manganese gallium lead oxide (MnGa$_{2}$PbO$_{6}$) (space group P$\bar{6}$m2, #187) / DFT (PBE) / net moment: 0.4 μB per atom
wurtzite SiC, +2% biaxial strain in the (11-20) plane / DFT-LDA / calculated band gap: 2.1 eV [lab value: unstrained SiC (2H, P63mc): band gap 3.2 eV]
hafnium zirconium oxide (Hf$_{3}$ZrO$_{8}$) (space group P1, #1) / SevenNet-l3i5 (machine-learned potential) (remark: without LO-TO splitting) / top optical phonon: 733 cm⁻¹
PbGe$_{3}$Se$_{4}$ (space group Cm, #8) / PET-OMat-S (machine-learned potential) / volume: 26 Å³ per atom
zinc bismuth sulfide (ZnBiS) (space group Pnma, #62) / HSEsol / calculated band gap: 0.0 eV
cesium gallium fluoride (CsGaF$_{4}$) (space group I$\bar{4}$m2, #119) / DFT-LDA / mean electron mass: 0.57 electron masses
defect chalcopyrite CdIn2Te4 (space group I-4) / DFT (PBE) (remark: doubtful) / static permittivity: 13
SrC$_{2}$N$_{2}$Se$_{2}$ (space group C2/c, #15), on the lattice of SrC2N2S2 / HSE06@PBE / calculated band gap: 4.2 eV
HgZnS2 (space group P-6m2) / DFT (PBEsol) / energy of formation: -0.3 eV per atom
lead calcium chloride (Pb$_{2}$CaCl$_{6}$) (space group I4/mmm, #139) / PET-MAD-S 1.6 (machine-learned potential) (remark: without LO-TO splitting) / top optical phonon: 274 cm⁻¹
intermetallic LiCdBi (space group F$\bar{4}$3m, #216) / r2SCAN meta-GGA / volume: 27 Å³ per atom
Sr$_{2}$OsGeO$_{6}$ (space group Fm$\bar{3}$m, #225) / WC / net moment: 0.2 μB per atom
GeSn$_{2}$C$_{2}$ (space group Imm2, #44), at 1.5 GPa / DFT-LDA / volume: 17 Å³ per atom
IrO2 (space group P42/mnm) / PET-OMAD-S (machine-learned potential) (remark: without LO-TO splitting) / top optical phonon: 773 cm⁻¹ [lab value: highest zone-centre phonon 752 cm⁻¹ (rutile, A1g, highest of Raman-active modes only, Raman scattering)]
Hf3V2Ga6 (space group Pmmn) / DFT (PBE) / volume: 17 Å³ per atom
indium gallium arsenide (InGaAs$_{2}$) (space group Cm, #8) / PET-MAD-S 1.6 (machine-learned potential) / energy of formation: -0.4 eV per atom
indium aluminum telluride (InAlTe$_{2}$) (space group R$\bar{3}$m, #166) / PET-MAD-S 1.6 (machine-learned potential) / elastic constant C44: 25.34 GPa
vanadium tungsten germanide (VWGe$_{4}$) (space group Pmc2$_{1}$, #26) / r2SCAN meta-GGA / energy of formation: 0.0 eV per atom
intermetallic Ca$_{2}$Pb$_{3}$Sn$_{3}$ (space group P$\bar{4}$m2, #115), +0.75% biaxial strain in the (001) plane / r²SCAN+rVV10 / calculated band gap: 0.0 eV
titanium vanadium silver oxide (Ti$_{4}$V$_{2}$Ag$_{3}$O$_{13}$) (space group C2/m, #12) / PBE+U / net moment: 0.1 μB per atom
YScInN3 (space group P3m1), +1.6% biaxial strain in the (10-10) plane / GW (G₀W₀@PBE) / calculated smallest direct gap: 2.746 eV
PtAg (space group P-6m2), +0.75% uniaxial strain along [0001] / WC / density of states within about 0.2 eV of the Fermi level: 0.398 states/eV per atom / mean Fermi velocity: 8.634 10⁵ m/s / energy relative to the unstrained cell: 0.429 meV/atom / uniaxial stress, positive in tension: 1.665 GPa
indium aluminum nitride (InAl$_{2}$N$_{3}$) (space group Cmc2$_{1}$, #36), -1% biaxial strain in the (001) plane / DFT (PBEsol) / calculated smallest direct gap: 2.353 eV
NaAlSi$_{2}$O$_{6}$ jadeite, +1.5% biaxial strain in the (001) plane, other dimensions held / DFT (PBE) / calculated band gap: 5.0 eV
CaGa2 (space group P6/mmm) / r2SCAN meta-GGA (remark: doubtful: it relaxed to a cell whose proportions differ from the given one's by over 8%) / density of states within about 0.2 eV of the Fermi level: 0.438 states/eV per atom / mean Fermi velocity: 5.934 10⁵ m/s
Na2YS2F (space group Cmmm), on the lattice of Na2YSe2F / DFT (PBEsol) / mean distance to the nearest neighbour: 2.553 Å / mean distance from the S site to its 6 nearest neighbours: 2.908 Å
titanium vanadium silicide (TiVSi$_{4}$) (space group Amm2, #38), +2.4% biaxial strain in the (001) plane / PET-MAD-S 1.6 (machine-learned potential) / volume: 14 Å³ per atom
indium gallium oxide (InGaO$_{3}$) (space group R32, #155), -0.75% biaxial strain in the (0001) plane / DFT (PBE) / calculated smallest direct gap: 1.611 eV [lab value: unstrained InGaO3 (β-Ga2O3 type, C2/m): band gap 3.3 eV (approximate)]
aluminum gallium nitride (AlGa$_{2}$N$_{3}$) (space group Cc, #9), -1.5% uniaxial strain along [100] / DFT (PBEsol) / volume: 11 Å³ per atom
hafnium zirconium oxide (HfZrO$_{4}$) (space group R$\bar{3}$m, #166) / DFT (PBE) / calculated smallest direct gap: 3.723 eV
BaCaTi2O6 (space group Fm-3m), -1.5% biaxial strain in the (111) plane / optB88-vdW (remark: doubtful: the result may have an error that comes from the set-up or the analysis) / hole mass (harmonic mean over directions): 1.141 m_e
TiSiO$_{4}$ (space group C2, #5) / PET-OMat-S (machine-learned potential) / volume: 21 Å³ per atom